An aluminum vacancy (V(Al)) in theta-Al₂O₃ (Al site type: 4 × O at mean 1.77 Å, spin polarization 1 μB at q = -2 and 0 μB at q = -3) was studied in HISS (remark: an unsure charge correction; such values missed their lab check), where its relaxation energy (charge -2, from the geometry of charge -3) equals 1.59 eV, its Huang Rhys factor (charge -2, from the geometry of charge -3) equals 23, its effective phonon energy (charge -2, along the -2/-3 configuration coordinate) equals 63 meV, its relaxation energy (charge -3, from the geometry of charge -2) equals 1.61 eV, its Huang Rhys factor (charge -3, from the geometry of charge -2) equals 22 and its effective phonon energy (charge -3, along the -2/-3 configuration coordinate) equals 68 meV.
Within DD-r²SCAN, a silicon–vacancy defect pair (Si(C)–V(C)) in 4H-SiC (on a hexagonal C lattice site and a quasi-cubic C lattice site, respectively, total spin moment 0 μB in the 0 charge state and 1 μB in the -1 charge state) (remark: such values missed their lab check) is found to have a relaxation energy (charge 0, from the geometry of charge -1) of 0.55 eV, a Huang Rhys factor (charge 0, from the geometry of charge -1) of 13, an effective phonon energy (charge 0, along the 0/-1 configuration coordinate) of 39 meV, a relaxation energy (charge -1, from the geometry of charge 0) of 0.53 eV, a Huang Rhys factor (charge -1, from the geometry of charge 0) of 12 and an effective phonon energy (charge -1, along the 0/-1 configuration coordinate) of 39 meV.